Calculated properties

With LC-ωPBE-D3(BJ)/SMD//B3LYP-D4, we obtain for the aqueous cleavage of the Zn-O bond of Zn(OH)(H2O)2-OGa(OH)2(H2O) (a cluster model of an oxide of In, Ga, Zn or Sn, such as IGZO or ITO) by F⁻ (plus 3 explicit H2O, etchant conc. 1 M, route beginning with attachment of the incoming group to the metal) (remark: this method missed its lab check; the metal has fewer neighbors than in many solids, so may react far more easily than its film; the metal may hold too few waters; ωB97M-V's barriers on metals are below measured ones; forms with a further bridge, which can be much lower, were left out) a Gibbs energy barrier at 25 °C (largest rise from the reactants or any minimum reached first) of 36.5 kJ/mol and a log10 of the Eyring rate per bond in s⁻¹ (25 °C, 1 mol/L of etchant) of 6.4.
With unimolecular rate theory on PBE0-D3(BJ), we obtain for gaseous Sc(N(CH3)2)3 (N$_{2}$ bath gas at 100 Pa, reactant at 10 Pa) (remark: the same calculation in ωB97M-V missed its lab check on main-group rates; the vapour is mostly oligomers, which may decompose faster; faster routes may be missing) a log10 of an upper bound on the total one-step unimolecular decomposition rate by way of monomers in s⁻¹ (100 °C) of -19.9, a log10 of an upper bound on the total one-step unimolecular decomposition rate by way of monomers in s⁻¹ (200 °C) of -10.2, a log10 of an upper bound on the total one-step unimolecular decomposition rate by way of monomers in s⁻¹ (300 °C) of -3.9, a log10 of an upper bound on the total one-step unimolecular decomposition rate by way of monomers in s⁻¹ (400 °C) of 0.6 and a temperature at which an upper bound on the total one-step unimolecular decomposition rate by way of monomers reaches 0.01 s⁻¹ of 340 °C.
Calculations on HfI4 adsorbed on a full inhibitor layer of aniline (bound by aniline → C6H6N* + ½ H2; 1.9 per nm²), less one molecule per cell, on clean Ru(0001) (1.57 nm² slab cell, gas phase at 10 Pa) with transition-state theory on optB88-vdW//r2SCAN+rVV10 (remark: not checked against measurements; with estimated vibrations) yield a log10 of the equilibrium fractional coverage by the intact molecule, ignoring reactions (250 °C) of 0.0.
With r2SCAN+rVV10, we obtain for a free-standing (001) slab of polar orthorhombic (Pca21) Hf$_{0.5}$Zr$_{0.5}$O$_{2}$ with 6 cation layers (polar axis c, Hf and Zr in alternate planes, 1×2 cell, with 2 × (OH⁻ added on the positive face and H⁺ added on the negative face), doped with 2 Gd for Hf and 1 O vacancy per 53 Å² cell, dopants in the outermost cation layer at the polarization's positive face) (remark: not checked against measurements; includes a lasting rearrangement of the host) a solution energy (taking up bixbyite Gd2O3 and giving off monoclinic HfO2) of -0.394 eV per Gd.
Calculations on a Ga atom (neighbours O at 1.85, 1.89, 1.95 and 2.03 Å; H at 1.74 Å; nearest metal Ga at 2.88 Å; 1.74 Å from the defect) at an O vacancy holding two H (charge 0; as two H on metals; the missing O was bonded to 2 In and 2 Ga; nearest metals Ga at 1.8 Å, In at 2.1 Å, Ga at 2.4 Å, In at 2.5 Å and In at 3.6 Å) in a-InGaZnO$_{4}$ obtained at a quenching rate of 270 K ps⁻¹ with HSE06 ΔSCF on r2SCAN geometries (remark: not checked against measurements; a learned potential made the glass) yield a core-level Ga 2p binding-energy shift (relative to its element's mean in the defect-free film) of 0.17 eV.
With ωB97M-V//ωB97X-D3(BJ), we obtain for gaseous MoCp(CO)2(NO)⁺ (cation of: dicarbonyl(cyclopentadienyl)(nitrosyl)molybdenum) a ground-state spin multiplicity of 2.
Calculations on C substituting for O in wurtzite OZn (P6$_{3}$mc) (under the most favourable growth conditions for the dopant, Δμ_C = 0 eV and Δμ_O = -3.28 eV relative to the elemental phases) with r2SCAN with HSE06 band edges (remark: an unsure finite-size correction; not checked against measurements) yield a formation energy with Fermi level at valence band top (charge +4) of 0.18 eV and a formation energy with Fermi level at valence band top (charge +3) of 0.60 eV.
Calculations on a top Cd atom (originally bonded to 7 F) carrying 1 CH3 (the surface has 1 F fewer) on (111)-oriented CdF$_{2}$ surface (1.50 nm² supercell) with r2SCAN+rVV10 (remark: a state may be metastable) yield a Bader charge of the Cd atom of 1.24 e, a total Bader charge of the ligands of -0.40 e, an outward displacement of the Cd atom of 0.20 Å, a length of the Cd atom's shortest bond to the surface of 2.28 Å and a number of the Cd atom's remaining bonds to the surface of 5.
With r²SCAN, we obtain for cleavage along the (311) plane of CoSi$_{2}$ (Fm$\bar{3}$m) (CaF2-type, cut across a 0.40 Å interplanar gap to give one Co- and one Si-terminated surface) (remark: may be of another magnetic state) a density of broken bonds of 47.0 per nm² and a longitudinal elastic stiffness along the plane's normal of 300 GPa.
Calculations on the P interstitial in 2H-S$_{2}$W (P6$_{3}$/mmc) with DD-RSH-CAM yield a distance from the P atom to its nearest neighbour, S (charge 0) of 1.91 Å and a distance from the P atom to its nearest neighbour, S (charge -1) of 1.89 Å.
With rev-vdW-DF2, we obtain for the reaction Ta(N(CH3)2)5* + H* → Ta(N(CH3)2)4* + HN(CH3)2* on Al-terminated Al3Ta(110) (remark: this method missed its lab check; the saddle is only one stage's, and another may be higher; a lower minimum lies just before the saddle; DFT didn't follow the whole path) an activation barrier from the separately adsorbed reactants of 0.78 eV.
With r2SCAN ΔSCF on r2SCAN+rVV10 geometries, we obtain for a C atom (in C8H24N4Ta; bonded to 3 H and N; one of 8 alike) of reacted Ta(NMe2)5 (split into C6H18N3Ta (on Si) and 2 × C2H6N (on Si)) on adsorbate-free Si(100) with buckled Si-Si dimers in a p(2×2) arrangement (coverage 0.85 × 10¹⁴ cm⁻²) (remark: not checked against measurements; other products may be lower) a core-level C 1s binding-energy shift (relative to C bonded to 3 H and N in gaseous Ta(NMe2)5) of 0.72 eV, an initial-state part of the C 1s shift (relative to C bonded to 3 H and N in gaseous Ta(NMe2)5) of 2.25 eV and a final-state (screening) part of the C 1s shift (relative to C bonded to 3 H and N in gaseous Ta(NMe2)5) of -1.53 eV.
With ωB97M-V/SMD//B3LYP-D4, we obtain for the fifth intermediate in the aqueous cleavage of the Si-N bond of Si(NH2)3-N(CH3)SiH3 (a cluster model of SiCN) by water (helped by H3PO4) (3 further explicit waters, etchant at 1 mol/L, associative path; at this point: adduct) a Si-N Wiberg bond order (bond to the leaving group) of 0.65, an intrinsic atomic orbital charge on the central Si of 1.72 e and an intrinsic atomic orbital charge on the leaving N of -1.01 e.
With r2SCAN+rVV10, we obtain for GeCl$_{2}$ on the (101) face of low-cristobalite SiO$_{2}$ bearing 4.9 single silanol groups per nm² (molecularly adsorbed at 0.61 per nm²) (remark: this method missed its lab check) an adsorption energy (negative if bound) of -0.94 eV.
Calculations on C substituting for O in m-HfO$_{2}$ (charge state -2, 4-fold coordinated O site, C1 symmetry) with PBEsol at r2SCAN's lattice yield a mean distance from C to 4 Hf neighbours (for the defect's C) of 2.117 Å.
Calculations on wurtzite AlN with Y on 16.7% of the cation sites, with the dopants filling whole columns along c (stress-free, Al40Y8N48 cell) with r2SCAN+rVV10 yield a longitudinal sound speed along c at open circuit of 9.71 km/s.
With transition-state theory with Eckart tunneling on ωB97M-V//ωB97X-D3(BJ), we obtain for the gas-phase reaction MoOCl4 + B(OH)(OSiH3)2 → MoO(OB(OSiH3)2)Cl3 + HCl (second reactant: a molecular model of boron's hydroxyl; surface modeled: silica) (remark: not checked against measurements) a log10 of the reaction probability per collision (100 °C, high-pressure limit) of -9.2, a log10 of the reaction probability per collision (200 °C, high-pressure limit) of -8.6, a log10 of the reaction probability per collision (300 °C, high-pressure limit) of -8.1 and a log10 of the reaction probability per collision (400 °C, high-pressure limit) of -7.8.
With r2SCAN+rVV10, we obtain for the band of the torsion of NH2 bonded to Al (mixed with the wag of NH2 bonded to Al; the lower in wavenumber of 2 such; one mode per cell) on AlN(0001), with NH2 on three in four of the top Al atoms and NH3 on the rest (1.0 nm² cell) (remark: the slab has an unscreened polarization field) a harmonic wavenumber of 556 cm-1 and a harmonic wavenumber with D in place of H of 408 cm-1.
With r2SCAN+rVV10, we obtain for MoO$_{2}$Cl$_{2}$ adsorbate on 4H-SiC(0001) with a complete Si–OH termination layer (molecularly adsorbed at 1.02 per nm²) (remark: an idealized termination) a deformation energy of the surface of 0.06 eV, a deformation energy of the adsorbate of 0.02 eV, an interaction energy of the deformed adsorbate and surface of -0.53 eV, a nonlocal dispersion term of the adsorption energy of -0.28 eV, a zero-point energy change on adsorption of 0.02 eV and a highest harmonic wavenumber of the adsorbate of 1028 cm-1.
With LAK on r2SCAN geometries, we obtain for a Zn atom (bonded to 3 O; 3.94 Å from the defect) at an O vacancy (charge +2; the missing O was bonded to 1 In and 3 Zn; nearest metals Zn at 2.0 Å, Zn at 2.2 Å, In at 2.4 Å, Zn at 2.7 Å and Zn at 3.3 Å) in amorphous In-Zn oxide (In:Zn = 1:2) (remark: such values missed their lab check; a learned potential made the glass; includes a lasting rearrangement of the glass) a quadrupole coupling C_Q of ⁶⁷Zn of 50.0 MHz.
Calculations on B on Si's site in HfSiO4 (I41/amd) (charge +1, spin 1, about C2v symmetry, nucleus: Hf with 8 O at 2.07 to 2.46 Å, 2.46 Å from the atom with the most spin) with DD-PBE0 on HSE06 geometries (remark: a lower, rearranged state exists) yield a net spin on the atom (in its Voronoi cell) of -0.014 electrons.
Calculations on Ta substituting for Hf in HfO$_{4}$Zr (P2$_{1}$) (ordered alloy) with r²SCAN yield a distance from the Ta atom to its nearest neighbour, O (charge -3) of 1.99 Å and a displacement of the Ta atom from the lattice site (charge -3) of 0.60 Å.
Calculations on electron-impact cracking of IrOBr$_{2}$ gas to IrBr$_{2}$⁺ + O + 2e⁻ with CCSD(T)//ωB97X-D3(BJ) (remark: not checked against measurements; some of this molecule's thresholds have a large triples correction; a ground state's spin is unsure) yield a thermochemical threshold energy at 0 K of 14.02 eV.
Calculations on the gas-phase reaction Zr(NMe2)3(OtBu) → Zr(NMe2)3 + OtBu with a collision-limit estimate on r2SCAN-D4//PBE0-D3(BJ) (remark: not checked against measurements) yield a log10 of an upper bound on the high-pressure rate constant in s⁻¹ (200 °C) of -32.3, a log10 of an upper bound on the high-pressure rate constant in s⁻¹ (300 °C) of -23.2 and a log10 of an upper bound on the high-pressure rate constant in s⁻¹ (400 °C) of -16.8.
Calculations on the gas-phase reaction MoO(NMe2)4 → MoO(NMe2)3 + NMe2 with r2SCAN-D4//PBE0-D3(BJ) (remark: not checked against measurements) yield a bond dissociation enthalpy at 298 K of 151.2 kJ/mol.
With vdW-DF2, we obtain for MeOH adsorbed on bare Pd(111) (coverage 0.95 per nm², intact) a shortest bond from adsorbate O to surface Pd of 2.45 Å.
With RPBE ΔSCF on r2SCAN+rVV10 geometries, we obtain for a surface Ru atom (bonded to 6 Al and 4 Ru, and to N of the adsorbate; 0.2 Å above the adsorbate-free surface's top heavy atom) beside reacted SiMe3(NHSiMe3) (split into C5H16NSi2 (on Ru) and CH3 (on Ru)) on bare RuAl(110) (coverage 1.00 per nm²) (remark: its lab check passed, but had no case like this; its calibration, in a metal, may not carry over; other products may be lower) a core-level Ru 3d5/2 binding energy (from the Fermi level, calibrated to one measured line) of 278.93 eV.
With PBE0-D3(BJ), we obtain for the gas-phase reaction Cr(OAc)3 → Cr(OAc)2 + OAc a Cr-O distance to the leaving ligand in the reactant of 1.996 Å, a total Wiberg-Mayer bond order to the leaving ligand of 0.78, a Bader charge on the leaving ligand in the reactant of -0.63 e and an electronic dissociation energy to unrelaxed fragments of 452 kJ/mol.
With optB88-vdW//rev-vdW-DF2, we obtain for the reaction MoH2(EtCp)2(g) + 14 O2(g) → Mo(s) + 14 CO2(g) + 10 H2(g) (remark: this method missed its lab check, putting depositions too far uphill) an electronic reaction energy of -54.52 eV, a reaction free energy with each gas at 1 bar (200 °C) of -60.74 eV, a reaction free energy with each gas at 1 bar (300 °C) of -61.76 eV and a reaction free energy with each gas at 1 bar (400 °C) of -62.82 eV.
With r2SCAN+rVV10, we obtain for the ligand transfer O* + SOCl2 → O-SOCl* + Cl*, which hands Cl to a top Sn atom (originally bonded to 5 O) on bare rutile SnO2(110) (1.29 nm² cell) (remark: not checked against measurements; a barrierless path may exist; a lower path may exist; sensitive to the slab's thickness) an activation barrier (from the adsorbed state) of 0.04 eV, a transition-state energy (relative to the separated reactants) of -0.99 eV and a reverse barrier of 1.93 eV.
With HSE06 on r2SCAN+rVV10 geometries, we obtain for a free-standing (011) slab of polar orthorhombic (Pca21) ZrO$_{2}$ with 8 cation layers (polar c direction, ε$_{∥}$ = +1.5% (biaxial), each 39 Å² cell carrying 1 extra OH⁻ on its positive surface and 1 extra H⁺ on its negative surface) (remark: not checked against measurements; rough, as the bare film leaves this phase) an energy change from the bare film (per pair of charges put on the faces, taking up H2O, negative if favorable) of -0.551 eV.
Calculations on one Ar atom in amorphous Si4O5N2 (at one cell's bottleneck, in a ring of 8 Si, 4 N and 4 O atoms, centred 1.83 Å from the nearest atom of the undisturbed glass, closest contact Ar to O 2.45 Å) with r2SCAN+rVV10 (remark: a learned potential made the glass) yield a length of the hop over the barrier of 5.1 Å, a largest net move of an atom of the glass in the hop over the barrier of 0.3 Å, a barrier of that single hop from its shallower side (at coarser settings) of 1.97 eV and a barrier of that single hop from its deeper side (at coarser settings) of 2.97 eV.